First-principles data

F6 Ga1 K1 Tl2 (space group Fm-3m, No. 225) / DFT-r2SCAN / formation energy: -2.60 eV per atom
Hf1 K1 S1 Se1 (space group P2_1/m, No. 11) / r²SCAN+rVV10 / formation energy: -1.60 eV per atom
N1 Na3 O3 (space group Amm2, No. 38) / DFT-r2SCAN / formation energy: -1.06 eV per atom
Sn2 Sr1 (space group Imma, No. 74) / DFT-r2SCAN / formation energy: -0.51 eV per atom
Ba2 Bi1 S4 Tl1 (space group Cmmm, No. 65) / r²SCAN+rVV10 / formation energy: -1.47 eV per atom
K2 Pd1 Sr2 (space group P-3m1, No. 164) / r²SCAN+rVV10 / formation energy: -0.21 eV per atom
F5 Li2 O1 V1 (space group Imm2, No. 44) / r²SCAN+rVV10 / formation energy: -2.98 eV per atom
NaSbBr2F2 (space group P-1) / DFT-r2SCAN / formation energy: -1.85 eV per atom
NaPF6 (sodium hexafluorophosphate) (space group R-3, No. 148) / r²SCAN+rVV10 / formation energy: -2.96 eV per atom
Ba2 O8 Si2 Ti1 (space group P4bm, No. 100) / DFT-r2SCAN / formation energy: -3.29 eV per atom
Ru2 Sr1 (space group Fd-3m, No. 227) / DFT-r2SCAN / formation energy: 0.34 eV per atom
In6 Se7 Te2 (space group Cm, No. 8) / r²SCAN+rVV10 / formation energy: -0.61 eV per atom
Hf2BSe (space group P63/mmc) / DFT (LDA) / formation energy: -1.11 eV per atom
I1 La3 Zn4 (space group R-3m, No. 166) / DFT-r2SCAN / formation energy: -0.63 eV per atom
γ′-vanadium pentoxide (space group Pnma, No. 62) / r²SCAN+rVV10 / formation energy: -2.48 eV per atom; vs measured: V2O5 (Pmmn): formation enthalpy = -370.6 kcal/mol (298.15 K)
Hf2 N1 Zr1 (space group P6_3/mmc, No. 194) / DFT-r2SCAN / formation energy: -0.96 eV per atom